| formula | system | theory | remark | result |
|---|---|---|---|---|
| bare W(110) surface | reaction [C3H8N]* + HfCp(NMe2)3 → NMe2* + [C3H8N]Hf(C5H5)(NMe2)2* (HfCp(NMe2)3 = (cyclopentadienyl)tris(dimethylamido)hafnium) at a full inhibitor layer of trimethylamine (bound by NMe3 → C3H8N* + ½ H2; 3.4 per nm²), less one molecule per cell,, surface cell area 1.48 nm² | r2SCAN+rVV10 | not checked against measurements; a product has no bond to the surface, and might desorb | energy of the adsorbed products relative to the separated reactants 0.12 eV |
| bare Mo(110) surface | reaction MoO2Cl2 → MoO2Cl* + Cl* at a full inhibitor layer of pyrrole (bound by pyrrole → C4H4N* + ½ H2; 4.6 per nm²), surface cell area 1.54 nm² | rev-vdW-DF2//r2SCAN+rVV10 | not checked against measurements; other bonds change too; the inhibitors move aside, over an unknown barrier | energy of the adsorbed products relative to the separated reactants -1.16 eV |
| surface reaction CH<sub>2</sub>C_ads → CHC_ads + H_ads on Ir(111) with 3.9 × 10¹⁴ cm⁻² of preadsorbed I | supercell area of 1.03 nm² | rev-vdW-DF2 | not checked against measurements | reaction energy with each species adsorbed separately 0.89 eV |
| Si(111) whose top-layer Si atoms each carry one H | etch step (*Si)2Si(OH)2 + H2O2(g) → (*Si)Si(OH)3 + *Si(OH) (H2O2 breaking the Si-Si back bond; once the site has reacted with 1 H2O), 1.15 nm² supercell | r2SCAN+rVV10 | not checked against measurements | energy of reaction, separated reactants to product -4.67 eV |
| (0001) surface of β-Si<sub>3</sub>N<sub>4</sub> with 6.0 OH and 6.0 NH groups per square nanometre | reaction O-H* + RuCpEt(CO)2 → O-RuEt(CO)2* + CpH (RuCpEt(CO)2 = dicarbonyl(cyclopentadienyl)(ethyl)ruthenium), surface cell area 1.50 nm² | ωB97M-V//r2SCAN+rVV10 | not checked against measurements; the slab has a lower form | energy of the adsorbed products relative to the separated reactants 0.41 eV; reaction energy to the fully separated products, referenced to the separated reactants 1.49 eV; byproduct desorption energy, E<sub>des</sub> 1.08 eV |
| fragmentation of the adsorbed Ru(TMM)(CO)<sub>3</sub> complex into surface-bound Ru(CO)<sub>3</sub> and TMM species on the ruthenium (10-15) surface | tmm: trimethylenemethane | RPBE//rev-vdW-DF2 | this method puts whole depositions too far uphill | reaction energy with each species adsorbed separately -1.05 eV |
| reaction Cu(cyclo[CH2CH2CHCHCH2CHCHCH])(hfac)* → Cu(hfac)* + cyclo[CH2CH2CHCHCH2CHCHCH]* on Cu(111) | hfac: hexafluoroacetylacetonate | rev-vdW-DF2 | this method puts whole depositions too far uphill | reaction energy with each species adsorbed separately 0.10 eV |
| F transfer from adsorbed SiH<sub>2</sub>F to the Mo/Si-terminated tetragonal MoSi<sub>2</sub>(110) surface to give SiH<sub>2</sub>* and F* | - | r2SCAN+rVV10//rev-vdW-DF2 | not checked against measurements | reaction energy with each species adsorbed separately 0.08 eV |
| clean TiN(100) | reaction RuCp2 → Ru(C5H5)* + C5H5* (dissociative adsorption), 1.16 nm² supercell | r2SCAN+rVV10 | not checked against measurements | product energy referenced to the separated reactants -0.25 eV; reaction energy ΔE, separated reactants → product, at the most favorable site found -1.84 eV |
| Langmuir–Hinshelwood reaction of H<sub>2</sub>O* with O* giving 2 OH* on Ni/Si-terminated NiSi(111) | - | RPBE//rev-vdW-DF2 | not checked against measurements | reaction energy with each species adsorbed separately -1.06 eV |
| bare C54-TiSi2(001) | reaction Hf(NMe2)4 → Hf(NMe2)3* + NMe2* (Hf(NMe2)4 = tetrakis(dimethylamido)hafnium), 1.57 nm² cell | optB88-vdW//r2SCAN+rVV10 | not checked against measurements; the slab has a lower form | ΔE, separated reactants → adsorbed products, annealed surface -3.39 eV |
| hydrogenated amorphous silicon carbon nitride (SiCN:H) with 39 at.% H (model composition Si<sub>36</sub>N<sub>22</sub>C<sub>28</sub>H<sub>54</sub>) | reaction Si-CH3 + HCl → Si-Cl + CH4 of one molecule with one Si-CH3 bond, at a typical Si–C linkage of 1.86 Å, target Si bonded to 2 N and 2 C, leaving C to 3 H and 1 Si, with Si–C–X angles of 110°, 110° and 113° | r2SCAN+rVV10 | this method missed its lab check on reaction energies; the glass is a bond-switching model | ΔE<sub>rxn</sub> (vs. free molecule + empty glass, by-product removed to the gas phase, negative = favourable) -1.30 eV |
| glassy HfO<sub>2</sub> | reaction Hf-O + CH3OH → Hf-OCH3 + H-O of one molecule with one Hf-O bond, at one 2.4 Å bond chosen for a low-lying TS, where the attacked Hf has 6 O neighbors and the leaving O has 4 Hf, at 88°, 122° and 132° to the bond | PBE0-D3(BJ) on r2SCAN+rVV10 geometries | the same calculation in r2SCAN+rVV10 missed its lab check on reaction energies; a learned potential made the glass; other bonds change too; the search is unsure in glasses with a metal; the attacked bond doesn't fully break | net reaction energy E<sub>rxn</sub> (reference: molecule in vacuum and empty glass matrix, negative values favorable) 0.48 eV |
| SiI<sub>2</sub>CH<sub>3</sub>(ads) → CH<sub>3</sub>(ads) + SiI<sub>2</sub>(ads) on TaSi<sub>2</sub>(10-12) with Si termination | - | r2SCAN+rVV10//rev-vdW-DF2 | not checked against measurements | reaction energy with each species adsorbed separately 0.02 eV |
| amorphous SiO2 with 4.1 OH per nm² | reaction O-H* + MoCp2H2 → O-MoH(C5H5)2* + H2 (MoCp2H2 = bis(cyclopentadienyl)dihydridomolybdenum), 1.45 nm² cell | rev-vdW-DF2//r2SCAN+rVV10 | not checked against measurements; one patch of a glass that a learned potential made; the reference surface relaxed to a lower form; the slab has a lower form; the surface rearranged as it relaxed | energy of the adsorbed products relative to the separated reactants -0.92 eV; reaction energy to the fully separated products, referenced to the separated reactants -0.86 eV; byproduct desorption energy, E<sub>des</sub> 0.06 eV |
| surface reaction CHCHC_ads → CCHC_ads + H_ads on Rh(111) with 4.0 × 10¹⁴ cm⁻² of preadsorbed I | supercell area of 1.01 nm² | RPBE//rev-vdW-DF2 | not checked against measurements | reaction energy with each species adsorbed separately 0.37 eV |
| surface decomposition of (CH<sub>3</sub>)<sub>3</sub>CNH* to (CH<sub>3</sub>)<sub>3</sub>CN* + H* on the Al termination of Al<sub>3</sub>Ta(110) | - | r2SCAN+rVV10//rev-vdW-DF2 | not checked against measurements | reaction energy with each species adsorbed separately 0.40 eV |
| H-covered Si<sub>0.5</sub>Ge<sub>0.5</sub>(001)-2×1, coherently strained to Si (−2.0% in-plane strain) | reaction H(g) + H* → H2(g) (abstraction by a radical) at a surface Si atom, 2.36 nm² supercell | HSE06-D3(BJ)//r2SCAN+rVV10 with a ωB97M-V cluster correction | not checked against measurements; one random arrangement of the alloy | reaction energy with both reactants and products at infinite separation -1.03 eV; reaction energy from separated reactants to adsorbed products, before desorption -1.07 eV; E<sub>des</sub> (product) 0.03 eV |
| surface dissociation step Al(C<sub>2</sub>H<sub>5</sub>)I* + * → Al(C<sub>2</sub>H<sub>5</sub>)* + I* on Al/Sc-terminated Al<sub>3</sub>Sc(111) | - | optB88-vdW//rev-vdW-DF2 | this method puts whole depositions too far uphill | reaction energy with each species adsorbed separately -0.10 eV |
| a-Al<sub>2</sub>O<sub>3</sub> with an OH site density of 7.2 sites/nm² | reaction [C6H6N]* + Ru(tmm)(CO)3 → [C6H6N]Ru(tmm)(CO)2* + CO (Ru(tmm)(CO)3 = tricarbonyl(trimethylenemethane)ruthenium) at a full inhibitor layer of aniline (bound by aniline + OH* → C6H6N* + H2O; 4.5 per nm²), less one molecule per cell,, surface cell area 1.11 nm² | r2SCAN+rVV10 | not checked against measurements; one patch of a glass that a learned potential made; the slab has a lower form | energy of the adsorbed products relative to the separated reactants 0.93 eV; reaction energy to the fully separated products, referenced to the separated reactants 1.08 eV |
| the reaction Co(tmeda)Cl2* + AlH(CH3)2* → Co(tmeda)Cl* + AlH(CH3)2Cl* on Al/Co-terminated CoAl(110) | tmeda: tetramethylethylenediamine | r2SCAN+rVV10//rev-vdW-DF2 | this method puts whole depositions too far uphill; the energy of spin polarization is rev-vdW-DF2's; the slab's lower magnetic state isn't used | reaction energy with each species adsorbed separately -0.58 eV |